Simulation summary

We ran HSE06@PBE on a sheet of Bi2Sb2Te5Se (remark: doubtful) and found that its E_vac − E_VBM is 5.28 eV.